First-principles data

underdense amorphous InGaZnO4 of density 5.53 g/cm³, O atom (neighbours Ga at 1.83 Å (which has 4 O), Zn at 2.05 Å (5 O), Zn at 2.20 Å (5 O), In at 2.27 Å (6 O); 3.55 Å from the defect) at an O vacancy (charge +2; the missing O was bonded to 1 In, 2 Ga and 1 Zn; nearest metals In at 2.4 Å, Ga at 2.5 Å, Zn at 2.5 Å, Ga at 2.7 Å and Ga at 3.3 Å) by r2SCAN with a full core hole (remark: such values missed their lab check; a learned potential made the glass) => shift of the onset of the O K-edge absorption (relative to the same atom without the defect) -0.10 eV, shift of the centroid of the O K-edge absorption (relative to the same atom without the defect) 0.05 eV
amorphous In-Ga-Zn-O (In:Ga:Zn = 1:2:1), O atom (neighbours Ga at 1.84 Å (which has 4 O), Ga at 1.92 Å (4 O), Zn at 2.03 Å (4 O); 2.14 Å from the defect) at an O vacancy (charge 0; the missing O was bonded to 1 In, 2 Ga and 1 Zn; nearest metals Ga at 1.6 Å, In at 1.7 Å, Ga at 2.1 Å, Zn at 2.5 Å and Zn at 3.6 Å) by LAK with a full core hole on r2SCAN geometries (remark: such values missed their lab check; a learned potential made the glass) => shift of the onset of the O K-edge absorption (relative to the same atom without the defect) -0.21 eV, shift of the centroid of the O K-edge absorption (relative to the same atom without the defect) -0.24 eV
amorphous In-Ga-Zn oxide (In:Ga:Zn = 2:1:1), O atom (of a hydroxyl; neighbours In at 2.18 Å (which has 5 O), In at 2.28 Å (6 O), In at 2.38 Å (5 O); H at 0.977 Å; 0.98 Å from the defect) at interstitial H (charge +1; as a hydroxyl; nearest metals In at 2.6 Å, Ga at 2.6 Å, In at 2.7 Å, Ga at 2.8 Å and In at 2.8 Å) by r2SCAN with a full core hole (remark: such values missed their lab check; a learned potential made the glass) => shift of the onset of the O K-edge absorption (relative to the same atom without the defect) 2.37 eV, shift of the centroid of the O K-edge absorption (relative to the same atom without the defect) 1.03 eV
amorphous In-Ga-Zn-O (In:Ga:Zn = 4:1:1), O atom (of a hydroxyl; neighbours In at 2.17 Å (which has 5 O), In at 2.24 Å (6 O), In at 2.33 Å (6 O); H at 0.977 Å; 0.98 Å from the defect) at interstitial H (charge +1; as a hydroxyl; nearest metals In at 2.5 Å, In at 2.6 Å, In at 2.8 Å, Ga at 3.1 Å and In at 3.1 Å) by r2SCAN with half a core hole (remark: such values missed their lab check; a learned potential made the glass) => shift of the onset of the O K-edge absorption (relative to the same atom without the defect) 2.37 eV, shift of the centroid of the O K-edge absorption (relative to the same atom without the defect) 1.27 eV
In2O3 in the amorphous phase, O atom (of a hydroxyl; neighbours In at 2.10 Å (which has 4 O), In at 2.13 Å (5 O); H at 0.983 Å; 0.98 Å from the defect) at interstitial H (charge +1; as a hydroxyl; nearest metals In at 2.7 Å, In at 2.8 Å, In at 3.1 Å, In at 3.2 Å and In at 3.2 Å) by r2SCAN with a full core hole (remark: such values missed their lab check; a learned potential made the glass; includes a lasting rearrangement of the glass) => shift of the onset of the O K-edge absorption (relative to the same atom without the defect) 1.87 eV, shift of the centroid of the O K-edge absorption (relative to the same atom without the defect) 1.28 eV
amorphous In-Zn oxide (In:Zn = 1:1), O atom (neighbours Zn at 1.94 Å (which has 4 O), In at 2.09 Å (5 O), In at 2.24 Å (6 O), Zn at 2.27 Å (4 O); 1.68 Å from the defect) at an O vacancy (charge +2; the missing O was bonded to 1 In and 3 Zn; nearest metals Zn at 1.9 Å, In at 2.1 Å, Zn at 2.2 Å, Zn at 3.1 Å and Zn at 3.2 Å) by r2SCAN with half a core hole (remark: such values missed their lab check; a learned potential made the glass) => shift of the onset of the O K-edge absorption (relative to the same atom without the defect) -0.63 eV, shift of the centroid of the O K-edge absorption (relative to the same atom without the defect) -0.02 eV
amorphous In-Ga-Zn-O (In:Ga:Zn = 3:1:2), O atom (neighbours Ga at 1.83 Å (which has 4 O), Zn at 1.98 Å (4 O), In at 2.16 Å (5 O), In at 2.57 Å (5 O); 3.87 Å from the defect) at an O vacancy (charge +2; the missing O was bonded to 3 In and 1 Zn; nearest metals Zn at 1.9 Å, In at 2.3 Å, In at 2.4 Å, In at 2.6 Å and In at 3.4 Å) by r2SCAN with half a core hole (remark: such values missed their lab check; a learned potential made the glass; includes a lasting rearrangement of the glass) => shift of the onset of the O K-edge absorption (relative to the same atom without the defect) -0.39 eV, shift of the centroid of the O K-edge absorption (relative to the same atom without the defect) -0.01 eV
amorphous In-Ga-Zn oxide (In:Ga:Zn = 4:2:3), O atom (of a hydroxyl; neighbours In at 2.22 Å (which has 6 O), In at 2.29 Å (6 O), In at 2.36 Å (7 O); H at 0.971 Å; 0.97 Å from the defect) at interstitial H (charge +1; as a hydroxyl; nearest metals In at 2.7 Å, Ga at 2.7 Å, In at 2.8 Å, In at 2.8 Å and Ga at 3.2 Å) by r2SCAN with a full core hole (remark: such values missed their lab check; a learned potential made the glass) => shift of the onset of the O K-edge absorption (relative to the same atom without the defect) 2.13 eV, shift of the centroid of the O K-edge absorption (relative to the same atom without the defect) 0.93 eV
amorphous In-Ga-Zn oxide (In:Ga:Zn = 1:1:4), O atom (neighbours Ga at 1.86 Å (which has 4 O), Zn at 1.94 Å (4 O), In at 2.21 Å (5 O); 2.61 Å from the defect) at an O vacancy (charge +2; the missing O was bonded to 2 In and 2 Zn; nearest metals Zn at 2.4 Å, In at 2.4 Å, In at 2.4 Å, Zn at 2.9 Å and Zn at 3.4 Å) by LAK with a full core hole on r2SCAN geometries (remark: such values missed their lab check; a learned potential made the glass) => shift of the onset of the O K-edge absorption (relative to the same atom without the defect) -0.38 eV, shift of the centroid of the O K-edge absorption (relative to the same atom without the defect) -0.22 eV
amorphous In-Ga-Zn-O (In:Ga:Zn = 5:1:6), O atom (of a hydroxyl; neighbours In at 2.15 Å (which has 6 O), In at 2.19 Å (6 O), In at 2.37 Å (5 O); H at 0.971 Å; 0.97 Å from the defect) at interstitial H (charge +1; as a hydroxyl; nearest metals In at 2.6 Å, In at 2.6 Å, In at 2.7 Å, In at 2.8 Å and Zn at 3.5 Å) by r2SCAN with a full core hole (remark: such values missed their lab check; a learned potential made the glass; includes a lasting rearrangement of the glass) => shift of the onset of the O K-edge absorption (relative to the same atom without the defect) 2.12 eV, shift of the centroid of the O K-edge absorption (relative to the same atom without the defect) 1.23 eV
amorphous indium gallium oxide with an atomic In:Ga ratio of 3:1, O atom (neighbours Ga at 1.82 Å (which has 4 O), In at 2.08 Å (5 O), In at 2.13 Å (5 O); 2.39 Å from the defect) at an O vacancy (charge +2; the missing O was bonded to 4 In; nearest metals In at 2.4 Å, In at 2.5 Å, In at 2.6 Å, In at 3.1 Å and In at 3.2 Å) by r2SCAN with a full core hole (remark: such values missed their lab check; a learned potential made the glass; includes a lasting rearrangement of the glass) => shift of the onset of the O K-edge absorption (relative to the same atom without the defect) -0.23 eV, shift of the centroid of the O K-edge absorption (relative to the same atom without the defect) -0.32 eV
amorphous In-Ga-Zn oxide (In:Ga:Zn = 2:1:2), O atom (of a hydroxyl; neighbours In at 2.21 Å (which has 6 O), In at 2.32 Å (6 O), In at 2.34 Å (5 O); H at 0.993 Å; 0.99 Å from the defect) at interstitial H (charge +1; as a hydroxyl; nearest metals In at 2.5 Å, Ga at 2.7 Å, In at 2.7 Å, In at 2.9 Å and Ga at 2.9 Å) by r2SCAN with half a core hole (remark: such values missed their lab check; a learned potential made the glass) => shift of the onset of the O K-edge absorption (relative to the same atom without the defect) 1.60 eV, shift of the centroid of the O K-edge absorption (relative to the same atom without the defect) 1.51 eV
amorphous In-Ga-Zn-O (In:Ga:Zn = 1:3:2), O atom (neighbours Ga at 1.87 Å (which has 4 O), Ga at 1.92 Å (3 O), In at 2.09 Å (5 O); 2.3 Å from the defect) at an O vacancy (charge 0; the missing O was bonded to 1 In, 1 Ga and 1 Zn; nearest metals Ga at 1.4 Å, Zn at 1.6 Å, In at 2.4 Å, Ga at 3.1 Å and In at 3.4 Å) by r2SCAN with a full core hole (remark: such values missed their lab check; a learned potential made the glass) => shift of the onset of the O K-edge absorption (relative to the same atom without the defect) -0.71 eV, shift of the centroid of the O K-edge absorption (relative to the same atom without the defect) -0.38 eV
amorphous indium zinc oxide with an atomic In:Zn ratio of 1:3, O atom (neighbours Zn at 1.95 Å (which has 3 O), Zn at 1.98 Å (4 O), In at 2.09 Å (5 O), In at 2.13 Å (6 O); 2.78 Å from the defect) at an O vacancy (charge 0; the missing O was bonded to 2 In and 2 Zn; nearest metals Zn at 1.6 Å, In at 2.0 Å, Zn at 2.2 Å, In at 2.6 Å and Zn at 2.7 Å) by LAK with a full core hole on r2SCAN geometries (remark: such values missed their lab check; a learned potential made the glass; it may ionize in a larger cell) => shift of the onset of the O K-edge absorption (relative to the same atom without the defect) -0.53 eV, shift of the centroid of the O K-edge absorption (relative to the same atom without the defect) -0.02 eV
amorphous indium gallium oxide with an atomic In:Ga ratio of 1:1, O atom (neighbours In at 2.19 Å (which has 4 O), In at 2.20 Å (5 O), In at 2.21 Å (6 O), In at 2.24 Å (5 O); 2.76 Å from the defect) at an O vacancy (charge 0; the missing O was bonded to 2 In and 1 Ga; nearest metals Ga at 1.7 Å, In at 1.9 Å, In at 2.0 Å, Ga at 3.7 Å and In at 3.7 Å) by r2SCAN with half a core hole (remark: such values missed their lab check; a learned potential made the glass; the structure isn't a minimum in HSE06) => shift of the onset of the O K-edge absorption (relative to the same atom without the defect) -0.59 eV, shift of the centroid of the O K-edge absorption (relative to the same atom without the defect) -0.25 eV
amorphous In-Ga-Zn oxide (In:Ga:Zn = 1:3:6), O atom (of a hydroxyl; neighbours Ga at 1.89 Å (which has 4 O), Zn at 2.06 Å (4 O); H at 0.965 Å; 0.97 Å from the defect) at interstitial H (charge +1; as a hydroxyl; nearest metals Ga at 2.4 Å, Zn at 2.6 Å, Zn at 2.7 Å, Zn at 2.8 Å and Ga at 3.2 Å) by r2SCAN with half a core hole (remark: such values missed their lab check; a learned potential made the glass) => shift of the onset of the O K-edge absorption (relative to the same atom without the defect) 1.69 eV, shift of the centroid of the O K-edge absorption (relative to the same atom without the defect) 1.24 eV